According to DFT-PBEsol, TaNi5 (Cmmm) has a compression modulus of 237 GPa. At the PBEsol+DMFT level, neutral Zn on the Co site (next to 4 Co and 6 Zn) in CaCo5Zn7 (C2) (periodic cell with 26 atoms) shows a largest long-lived d-shell local moment in the paramagnetic state of 0.872 μB and a largest instantaneous d-shell magnetic moment of 1.551 μB. According to DFT-HSE06, BaAgCrTe3 (P21/m) has a calculated band-gap energy of 0.5 eV. According to DFT-r2SCAN, a neutral Zn interstitial in MgCdZn2Se4 (P3m1) (32-atom cell, from the pure elements) has a formation enthalpy of 2.3 eV. According to DFT-r2SCAN, Ge substituting for As in LaAsO4 (I41/a) (1 in 4) has a calculated widest DOS gap near the Fermi level EF of 4.748 eV and a calculated occupied-unoccupied gap of 0.000 eV. According to LDA+U, the Pb2Ti3O8 (110) surface (C2/m) (d_slab = 10.6 Å) has a calculated band-gap energy of 2.8 eV. According to DFT-PBEsol, Ba6NO3F2 (C2/m) has a Debye temperature derived from elastic moduli of 273.1 K. At the r²SCAN+rVV10 level, Pb at the Bi position in Zr6RhBi2 (P-62m) (1/6 substitution) shows a ΔE_sub of 0.4 eV. According to PET-OMat-S (machine-learned potential), MgLaZnIn2 (I-4m2) has a compression modulus of 51 GPa. According to LDA+U, Bi at the Ni position (6-fold site) in Ni2Mo3O8 (P63mc) (1/4 substitution) has a cell spin magnetic moment of 4.999 μB. At the v2-sregTM level, Pb at the Ge position in Zr4Co7Ge6 (Im-3m) (1/12 substitution) shows a near-Fermi-level density of states (DOS, window half-width ≈ 0.4 eV) of 0.591 states/eV per atom. At the DFT-HSE06 level, the V5Au (100) surface (Cmmm) (d_slab = 4.4 Å) (remark: doubtful: it includes the strain energy of another functional's geometry) shows a specific surface energy of 2.3 J/m2. According to r²SCAN+SOC, Na4BaAs2 (R-3m) has a calculated minimum direct band gap of 1.060 eV. According to DFT-HSE06, the TaPt2 (001) surface (Pnma) (d_slab = 8.5 Å) has a near-Fermi-level density of states (DOS, window half-width ≈ 0.2 eV) of 0.307 states/eV per atom. At the DFT-r2SCAN level, a sheet of WSeTe (Pmmn) (2 layers) shows a calculated band-gap energy of 1.2 eV. According to DFT-r2SCAN, the (100) surface of SrAg5In (I-4m2) (3.6 Å film) has an E_vac − EF of 4.3 eV. According to DFT-PBEsol, the HfMn2P2 (100) surface (I4/mmm) (d_slab = 7.6 Å) has a net magnetic moment μ of 0.3 μB/atom. At the DFT-PBEsol level, BeHg3S4 (P-43m) shows a mean atomic volume of 22 Å^3/atom. At the DFT-r2SCAN level, Bi at the Hf position (4-fold site) in Hf3Ge2 (P4/mbm) (1/18 substitution) shows an a-axis length of 7.169 angstrom, a unit-cell parameter c of 3.687 angstrom, a mean dopant–neighbour distance over the 4 closest atoms of 2.931 angstrom and an atomic volume change ΔΩ/Ω0 of 1.071 %. At the HSEsol level, the HfTiCu (001) surface (P4/nmm) (d_slab = 10.6 Å) shows a calculated band-gap energy of 0.0 eV. According to PET-OMat-S (machine-learned potential), RuPt7Al8 (Pm-3m) has a mean atomic volume of 15 Å^3/atom. At the DFT-PBEsol level, the neutral Cu vacancy in Y3Cu2Ga9 (C2/m) (periodic cell with 28 atoms) shows a mean radial displacement of the defect's first coordination shell (positive outward) of -0.085 angstrom and a maximum host-atom displacement of 0.233 angstrom. At the DFT-PBEsol level, Fe substituting for Pb (site 2 of 2) in PtNiPb2O6 (R3) (1 in 6) (remark: not the ground state) shows a near-Fermi-level density of states (DOS, window half-width ≈ 0.4 eV) of 0.433 states/eV per atom, a near-EF spin polarization of -12.15 %, a cell spin magnetic moment of 9.14 μB and a largest on-site spin moment of 3.747 μB. According to DFT-PBEsol, Ni at the Mn position in VMnFeGa (F-43m) (1/8 substitution) has an a-axis length of 5.679 angstrom, a mean dopant–neighbour distance over the 8 closest atoms of 2.480 angstrom and an atomic volume change ΔΩ/Ω0 of -0.302 %. At the r²SCAN-L level, the CaTl2Br4 (100) surface (C2/m) (d_slab = 18.3 Å) shows an EA of 2.5 eV. At the rev-vdW-DF2 level, the neutral B interstitial in Au2Cu4Sn3Bi3 (P3m1) (periodic cell with 36 atoms) shows a near-Fermi-level density of states (DOS, window half-width ≈ 0.4 eV) of 0.379 states/eV per atom. According to r²SCAN+SOC, Sn substituting for Ga in Zr4ZnGa (I422) (1 in 4) has a ΔE_sub of 0.2 eV. According to r²SCAN+rVV10, Ca4Au3Zn (Pmm2) has a near-Fermi-level density of states (DOS, window half-width ≈ 0.4 eV) of 0.554 states/eV per atom. According to DFT-r2SCAN, KRuO3 (R-3) has an a-axis length of 5.363 angstrom and a unit-cell parameter c of 17.26 angstrom. At the DFT-r2SCAN level, the Zr6NO2 (001) surface (Pnnm) (d_slab = 19.4 Å) shows a specific surface energy of 1.8 J/m2. At the HISS level, the HfCoSi (100) surface (P4/nmm) (d_slab = 5.5 Å) shows a calculated band-gap energy of 0.0 eV. At the DFT-r2SCAN level, Zn at the Cd position in ordered Mg0.5Cd0.5Se0.5Te0.5 (R3m) (with 25% zinc) shows a calculated widest DOS gap near the Fermi level EF of 1.660 eV and a calculated occupied-unoccupied gap of 1.660 eV.